Calculated properties

Si(SiH$_{3}$)$_{2}$F-H + CH3COOOH + HF reaction in water oxidizing the Si-H bond (silicon cluster model), stepwise oxidation mechanism, with 3 additional explicit waters, etchant as a preformed complex at 1 M by PBE0-D3(BJ)/SMD//B3LYP-D4 (remark: this method missed its lab check) → Gibbs energy barrier at 25 °C (largest rise from the reactants or any minimum reached first) 79.2 kJ/mol, log10 of the Eyring rate per bond in s⁻¹ (25 °C, 1 mol/L of preassociated etchant) -1.1
Si–O bond-breaking step in the wet etching of SiO$_{2}$ (modeled by the Si(OSiH$_{3}$)$_{2}$(OH)-OH cluster) by aqueous HO$_{2}$⁻ with retention of the etchant's O–O bond, plus 3 explicit H2O, etchant conc. 1 M, proceeding associatively on a path other than the lowest found by r2SCAN-D4/SMD//B3LYP-D4 (remark: this method missed its lab check) → Gibbs energy barrier at 25 °C (largest rise from the reactants or any minimum reached first) 69.5 kJ/mol
reaction Si(OH)$_{3}$-OH + H2O (Si–O cleavage, aq), neat H₂O, associative path, 4 added explicit H₂O by ωB97M-V/SMD//B3LYP-D4 (remark: this method missed its lab check) → Gibbs energy barrier at 25 °C (largest rise from the reactants or any minimum reached first) 87.9 kJ/mol, log10 of the Eyring rate per bond in s⁻¹ (25 °C, in pure water) -2.6
HF cleavage of the Si-O bond of Si(CH$_{2}$Cl)(CH$_{3}$)$_{2}$-OSiH$_{3}$, a cluster model of a silylated oxide or low-k film, in water, 1 M etchant, 3 more waters treated explicitly, associative channel by ωB97M-V/C-PCM//B3LYP-D4 (remark: this method missed its lab check) → Gibbs energy barrier at 25 °C (largest rise from the reactants or any minimum reached first) 116.7 kJ/mol, log10 of the Eyring rate per bond in s⁻¹ (25 °C, 1 mol/L of etchant) -7.7
hydrolysis of the Si–O bond of Si(CH$_{3}$)(OH)$_{2}$-OSiH$_{3}$ (a low-k organosilicate cluster model) in aqueous solution, neat H₂O, associative path, 6 added explicit H₂O by PBE0-D3(BJ)/SMD//B3LYP-D4 (remark: this method missed its lab check) → Gibbs energy barrier at 25 °C (largest rise from the reactants or any minimum reached first) 91.9 kJ/mol, log10 of the Eyring rate per bond in s⁻¹ (25 °C, in pure water) -3.3
H$_{2}$SO$_{5}$-mediated oxidation of the SiGe model compound GeH(SiH$_{3}$)$_{2}$–H at the Ge–H bond in water, 3 extra explicit H2O, preassociated etchant at 1 mol/L, concerted oxidation by PBE0-D3(BJ)/SMD//B3LYP-D4 (remark: this method missed its lab check; B3LYP-D4 and ωB97M-V disagree, so the saddle may be misplaced; ωB97M-V's barriers for Ge and SiGe are far above those from measured etch rates) → Gibbs energy barrier at 25 °C (largest rise from the reactants or any minimum reached first) 100.1 kJ/mol, log10 of the Eyring rate per bond in s⁻¹ (25 °C, 1 mol/L of preassociated etchant) -4.7
HF-induced splitting of Al(OH)$_{2}$(H$_{2}$O)-NH$_{2}$ (AlN model cluster) at its Al–N bond under aqueous conditions, 1 M etchant, 3 more waters treated explicitly, bond from the metal to the incoming group forms first by PBE0-D3(BJ)/SMD//B3LYP-D4 (remark: this method missed its lab check; the metal has fewer neighbors than in many solids, so may react far more easily than its film; the metal may hold too few waters; ωB97M-V's barriers on metals are below measured ones) → Gibbs energy barrier at 25 °C (largest rise from the reactants or any minimum reached first) 30.7 kJ/mol, log10 of the Eyring rate per bond in s⁻¹ (25 °C, 1 mol/L of etchant) 7.4
the aqueous cleavage of the Si-O bond of Si(OH)2-O in the ring Si(OH)2O(SiH2O)3 (a cluster model of SiO2) by F⁻ with NH4⁺, 3 further explicit waters, etchant at 1 mol/L, its parts already together, associative path by LC-ωPBE-D3(BJ)/SMD//B3LYP-D4 (remark: this method missed its lab check) → Gibbs energy barrier at 25 °C (largest rise from the reactants or any minimum reached first) 66.6 kJ/mol, log10 of the Eyring rate per bond in s⁻¹ (25 °C, 1 mol/L of preassociated etchant) 1.1
the aqueous cleavage of the Ge-Ge bond of Ge(GeH3)(OH)2-GeH3 (a cluster model of germanium) by OH⁻, 6 further explicit waters, etchant at 1 mol/L, associative path by r2SCAN-D4/SMD//B3LYP-D4 (remark: this method missed its lab check; ωB97M-V's barriers for Ge and SiGe are far above those from measured etch rates) → Gibbs energy barrier at 25 °C (largest rise from the reactants or any minimum reached first) 60.1 kJ/mol, log10 of the Eyring rate per bond in s⁻¹ (25 °C, 1 mol/L of etchant) 2.3
HF-induced Si–O bond scission in Si(CH$_{3}$)(OH)$_{2}$–OSiH$_{3}$ (low-k OSG cluster model) in water, with 1 more explicit water and 1 M etchant, adduct-forming associative path by DLPNO-CCSD(T)/CBS//B3LYP-D4 plus ωB97M-V/SMD solvation (remark: this method missed its lab check) → Gibbs energy barrier at 25 °C (largest rise from the reactants or any minimum reached first) 94.9 kJ/mol, log10 of the Eyring rate per bond in s⁻¹ (25 °C, 1 mol/L of etchant) -3.8
the aqueous cleavage of the Ge-O bond of Ge(OH)-OGeOH (a cluster model of GeO) by H2O2 (keeping its O-O bond), 3 further explicit waters, etchant at 1 mol/L, associative path by PBE0-D3(BJ)/SMD//B3LYP-D4 (remark: this method missed its lab check) → Gibbs energy barrier at 25 °C (largest rise from the reactants or any minimum reached first, even off the path) 37.6 kJ/mol, log10 of the Eyring rate per bond in s⁻¹ (25 °C, 1 mol/L of etchant) 6.2
aqueous cleavage of the Si-Cl bond of Si(SiH3)3-Cl (a cluster model of silicon after a halogen's etch) by HO2⁻ (keeping its O-O bond), plus 3 explicit H2O, etchant conc. 1 M, proceeding associatively on a path other than the lowest found by LC-ωPBE-D3(BJ)/SMD//B3LYP-D4 (remark: this method missed its lab check; rough, as a constrained structure stands in for a saddle) → Gibbs energy barrier at 25 °C (largest rise from the reactants or any minimum reached first) 26.4 kJ/mol
H$_{2}$SO$_{5}$-mediated oxidation of the silicon model compound Si(SiH$_{3}$)$_{2}$(OH)–H at the Si–H bond in aqueous solution, stepwise oxidation mechanism, with 3 additional explicit waters, etchant as a preformed complex at 1 M by ωB97M-V/C-PCM//B3LYP-D4 (remark: this method missed its lab check) → Gibbs energy barrier at 25 °C (largest rise from the reactants or any minimum reached first) 119.5 kJ/mol, log10 of the Eyring rate per bond in s⁻¹ (25 °C, 1 mol/L of preassociated etchant) -8.1
HF-induced splitting of Si(GeH$_{3}$)(OH)$_{2}$-GeH$_{3}$ (SiGe model cluster) at its Si–Ge bond under aqueous conditions, 1 M etchant, 6 more waters treated explicitly, associative channel by ωB97M-V/SMD//B3LYP-D4 (remark: this method missed its lab check; ωB97M-V's barriers for Ge and SiGe are far above those from measured etch rates) → Gibbs energy barrier at 25 °C (largest rise from the reactants or any minimum reached first) 54.5 kJ/mol, log10 of the Eyring rate per bond in s⁻¹ (25 °C, 1 mol/L of etchant) 3.2, log10 of the second-order Eyring rate constant per bond in L mol⁻¹ s⁻¹ (25 °C, dilute limit) 3.2
rupture of the silicon–silicon bond in a SiH(SiH$_{3}$)(OH)-SiH$_{3}$ cluster representing silicon by HF together with H$_{3}$O⁺ in aqueous medium, 1 M pre-complexed etchant, +3 explicit H2O, associative route by PBE0-D3(BJ)/SMD//B3LYP-D4 (remark: this method missed its lab check) → Gibbs energy barrier at 25 °C (largest rise from the reactants or any minimum reached first) 111.3 kJ/mol, log10 of the Eyring rate per bond in s⁻¹ (25 °C, 1 mol/L of preassociated etchant) -6.7
breaking of the Y-O bond in a cluster model of Y$_{2}$O$_{3}$, YCl$_{2}$(H$_{2}$O)-OY(OH)$_{2}$(H$_{2}$O), by HF with H$_{3}$O⁺ participation in the aqueous phase, 3 additional explicit water molecules, 1 M preassociated etchant, incoming ligand binds to the metal first by r2SCAN-D4/SMD//B3LYP-D4 (remark: this method missed its lab check; the metal has fewer neighbors than in many solids, so may react far more easily than its film; the metal may hold too few waters; ωB97M-V's barriers on metals are below measured ones; forms with a further bridge, which can be much lower, were left out) → Gibbs energy barrier at 25 °C (largest rise from the reactants or any minimum reached first) 30.9 kJ/mol, log10 of the Eyring rate per bond in s⁻¹ (25 °C, 1 mol/L of preassociated etchant) 7.4